Computed values

Within HSE06 on r²SCAN geometries, a Zn atom (bonded to 4 O; 2.98 Å from the defect) at an O vacancy holding two H (charge +2; as one H on metal and a hydroxyl; the missing O was bonded to 1 In and 2 Ga; nearest metals Ga at 1.7 Å, In at 2.2 Å, Ga at 2.5 Å, Zn at 3.0 Å and Ga at 3.5 Å) in low-density a-InGaZnO₄ (ρ = 5.53 g/cm³) (remark: such values missed their lab check; a learned potential made the glass) is found to have a ⁶⁷Zn quadrupole coupling C_Q (eQV_zz/h) of -15.2 MHz.